Formula	Symmetry	System	Method	Remark	Result
gas-phase dissociative electron attachment e⁻ + Al(tBu)Cl2 → AlCl2 + tBu⁻	-	-	PBE0-D3(BJ)//ωB97X-D3(BJ)	not checked against measurements	thermochemical threshold energy at 0 K 3.05 eV
Be/W co-substituted rutile TiO2 (1 Be and 1 W per 8 f.u., each replacing one Ti)	-	lowest arrangement found, stress-free, space group P1, the ideal rutile cell's axes a ≤ b	PBEsol on r2SCAN+rVV10 geometries	not checked against measurements; the rutile cell is partly reconstructed	mean Born effective charge of Ti along a 5.60 e; mean Born effective charge of Ti along b 5.73 e; mean Born effective charge of Ti along c 6.37 e; mean Born effective charge of W along a 8.14 e; mean Born effective charge of W along b 8.29 e; mean Born effective charge of W along c 7.02 e
reaction 3 RhCl(PF3)2(g) + 11 SiH2I2(g) → Rh3Si4(s) + 11/2 SiI4(g) + 6 PF3(g) + 3/2 SiCl2(g) + 11 H2(g)	-	-	ωB97M-V with measured sublimation enthalpies and rev-vdW-DF2's formation energy of the solid	this method missed its lab check	reaction enthalpy at 298 K -7.29 eV
the reaction chain-C6* → 2 CCC* on Si-terminated NbSi2(10-12)	-	chain-C6: a chain of bare carbon atoms	harmonic transition-state theory on r2SCAN+rVV10//rev-vdW-DF2	the same calculation in rev-vdW-DF2 missed its lab check on barriers; the surface itself rearranges	log10 of the forward rate constant in s⁻¹ (200 °C) -2.4; log10 of the forward rate constant in s⁻¹ (300 °C) 0.6; log10 of the forward rate constant in s⁻¹ (400 °C) 2.7; log10 of the backward rate constant in s⁻¹ (300 °C, per site at unit coverages) -6.2
Zr5Sn4	P63/mcm, No. 193	r2SCAN structure	r2SCAN with spin–orbit coupling + Boltzmann transport with a constant mean free path	the same calculation in r2SCAN missed its lab check; so anisotropic that a polycrystal's value can lie far from the mean	ordinary weak-field Hall coefficient at 295 K (negative if electron-like) (field along a) 2.32 ×10⁻¹⁰ m³/C; ordinary weak-field Hall coefficient at 295 K (negative if electron-like) (field along c) 7.48 ×10⁻¹⁰ m³/C; ordinary weak-field Hall coefficient at 295 K (negative if electron-like) (averaged over directions) 4.04 ×10⁻¹⁰ m³/C
a-InGaZnO4 cooled at a rate of 3 × 10¹² K/s	-	Ga atom (bonded to 5 O; 2.01 Å from the defect) at an O vacancy (charge +2; the missing O was bonded to 2 In and 2 Ga; nearest metals Ga at 2.0 Å, Ga at 2.3 Å, In at 2.5 Å, In at 2.5 Å and Ga at 3.0 Å)	LAK on r2SCAN geometries	such values missed their lab check; a learned potential made the glass	quadrupole coupling C_Q of ⁷¹Ga 12.8 MHz
gas-phase dissociative electron attachment e⁻ + In(vinyl)2 → In(vinyl) + C2H3⁻	-	-	r2SCAN-D4//ωB97X-D3(BJ)	not checked against measurements	thermochemical threshold energy at 0 K 0.90 eV
β-Si3N4(0001) with 6.0 OH and 6.0 NH per nm²	-	reaction O-H* + HfCpCl3 → O-HfCl3* + CpH (HfCpCl3 = trichloro(cyclopentadienyl)hafnium), 1.50 nm² cell, gas at 10 Pa	transition-state theory on r2SCAN+rVV10	this method missed its lab check on sticking probabilities; includes a surface proton's move; the slab has a lower form; with estimated vibrations	log10 of the prefactor of the reaction from the adsorbed state in s⁻¹ (250 °C) 13.1; log10 of the rate constant of the reaction from the adsorbed state in s⁻¹ (250 °C) -2.4
Si(OSiH3)3-OH + HF2⁻ + NH4⁺ reaction (aqueous, Si-O cleavage, SiO2 cluster model)	-	3 further explicit waters, etchant at 1 mol/L, its parts already together, an alternative to the lowest path found, associative path	ωB97M-V/SMD//B3LYP-D4	this method missed its lab check	Gibbs energy barrier at 25 °C (largest rise from the reactants or any minimum reached first) 55.4 kJ/mol
gaseous GeCl(NMe2)⁺	-	doublet, cation of: chloro(dimethylamido)germanium	ωB97X-D3(BJ)	-	Hirshfeld charge on the Ge atom 0.58 e; Hirshfeld charge on the Cl atom -0.05 e; Hirshfeld charge on the dimethylamido ligand 0.47 e; Hirshfeld spin population on the Ge atom 0.04; Hirshfeld spin population on the Cl atom 0.01; Hirshfeld spin population on the dimethylamido ligand 0.95
reaction Rh(cod)(Cp)* → Rh(Cp)* + cod* on Rh(111) precovered with 5.1 O per nm²	-	1.57 nm² cell, cod: 1,5-cyclooctadiene	harmonic transition-state theory on r2SCAN+rVV10//rev-vdW-DF2	the same calculation in rev-vdW-DF2 missed its lab check on clean surfaces' barriers; DFT didn't follow the whole path; the slab's lower magnetic state isn't used; may be too fast, as any rise to the separated fragments isn't counted	log10 of the forward rate constant in s⁻¹ (200 °C) -6.2; log10 of the forward rate constant in s⁻¹ (300 °C) -2.9; log10 of the forward rate constant in s⁻¹ (400 °C) -0.6
gaseous Rh(CO)3	-	-	ωB97M-V//PBE0-D3(BJ)	-	ground-state spin multiplicity 2
gas-phase dissociative electron attachment e⁻ + GaH2(OtBu) → GaH2 + OtBu⁻	-	-	CCSD(T)//ωB97X-D3(BJ)	not checked against measurements	thermochemical threshold energy at 0 K 2.34 eV
amorphous indium gallium oxide (In:Ga = 2:1 in atomic ratio) with interstitial oxygen	-	at a site where it rests at charge 0 as a peroxide ion, with O bonded to Ga at 1.96 Å, Ga at 2.23 Å, and O bonded to Ga at 1.96 Å, In at 2.28 Å, Fermi level at the conduction band minimum, against ½O2	r2SCAN	a learned potential made the glass; not checked against measurements, and a related check on crystals missed; one site in one model	formation energy (charge 0) 0.94 eV; formation energy (charge -2) -0.17 eV
gaseous SnCl3(OPh)	-	name: trichloro(phenoxo)tin	ωB97M-V//ωB97X-D3(BJ)	-	Cl 3p share of the extra electron's orbital in the relaxed anion 43 %; Sn 5s share of the extra electron's orbital in the relaxed anion 33 %; Sn 5p share of the extra electron's orbital in the relaxed anion 14 %; root-mean-square radius of the extra electron's orbital in the relaxed anion 2.3 Å
quartz (SiO2)	P3221, No. 154	substitutional zirconium on the silicon site complexed with hydrogen at an interstitial site, charge 0, spin 1/2, about C1 symmetry, nucleus: Si with 4 O at 1.61 to 1.67 Å, 3.14 Å from the atom with the most spin	PBEsol on HSE06 geometries	this charge is never the stable one; the isotropic part lacks core polarization	isotropic ²⁹Si hyperfine coupling a -27.1 MHz; axial ²⁹Si hyperfine coupling b (A∥ = a + 2b) -5.12 MHz
gas-phase reaction YMe3 + NH3 → YMe2(NH2) + CH4	-	-	ωB97M-V//PBE0-D3(BJ)	not checked against measurements; the reactants first form a complex; the barrier from the reactants' complex may be much higher	activation enthalpy at 298 K (one step, from separated reactants) -61.1 kJ/mol; Gibbs energy of activation at 298 K and 1 bar (one step, from separated reactants) -19 kJ/mol; Gibbs energy of activation at 500 K and 1 bar (one step, from separated reactants) 10 kJ/mol; Gibbs energy of activation at 700 K and 1 bar (one step, from separated reactants) 39 kJ/mol
Co(0001) with adsorbed CoH(PF3)3	-	-	rev-vdW-DF2	some starts fell apart, so it may be short-lived	shortest bond from adsorbate Co to surface Co 2.50 Å; shortest bond from adsorbate H to surface Co 1.77 Å; longest Co-P bond length within the adsorbate 2.08 Å; longest F-P bond length within the adsorbate 1.60 Å; Co-H bond length within the adsorbate 1.72 Å
amorphous In2O3	-	108 O atoms, defect-free, quenched sample 1	r2SCAN	not checked against measurements; a learned potential made the glass	standard deviation over atoms of the initial-state O 1s shift 0.27 eV; lowest initial-state O 1s binding-energy shift (relative to their mean) -0.60 eV; highest initial-state O 1s binding-energy shift (relative to their mean) 0.79 eV
O-assisted acetylacetonate decomposition (acac* + O* → CH3C(O)CHC(CH2)O* + OH*) on Mo(321)	-	acac: acetylacetonate	harmonic transition-state theory on RPBE//rev-vdW-DF2	-	log10 of the forward rate constant in s⁻¹ (200 °C, per site at unit coverages) 2.6; log10 of the forward rate constant in s⁻¹ (300 °C, per site at unit coverages) 4.4; log10 of the forward rate constant in s⁻¹ (400 °C, per site at unit coverages) 5.7; log10 of the backward rate constant in s⁻¹ (300 °C, per site at unit coverages) 6.0
clean copper (111) surface	-	trimethylamine adsorbed, 0.88 nm² cell	r2SCAN+rVV10	-	shortest distance from the molecule's N to the surface's Cu 2.20 Å; net Bader charge of the adsorbed molecule 0.05 e
MgO	Fm-3m	F on O's site next to a vacancy of Mg, in its lowest form at each charge	HSE06	the supercell may bias an open shell's anisotropy; not checked against measurements	lowest principal value of the elastic dipole (positive if it expands the crystal) (charge 0) -0.7 eV; middle principal value of the elastic dipole (positive if it expands the crystal) (charge 0) 3.4 eV; highest principal value of the elastic dipole (positive if it expands the crystal) (charge 0) 3.4 eV
gas-phase negative ion formation via e⁻ + MoF3Cl3 → MoF2Cl3⁻ + F	-	-	CCSD(T)//ωB97X-D3(BJ)	not checked against measurements; some of this molecule's thresholds have a large triples correction	thermochemical threshold energy at 0 K -0.99 eV
Si2CN4	Aea2, No. 41	substitutional germanium on the carbon site	HSE06	this charge state isn't settled	distance from the Ge atom to its nearest neighbour, N (charge -2) 1.79 Å; displacement of the Ge atom from the lattice site (charge -2) 1.31 Å; distance from the Ge atom to its nearest neighbour, N (charge -4) 1.79 Å; displacement of the Ge atom from the lattice site (charge -4) 1.39 Å